With GW (G0W0@PBE), we obtain for the barium tin titanium oxide Ba2SnTiO6 (Fm-3m) a theoretical minimum direct band gap of 4.312 eV.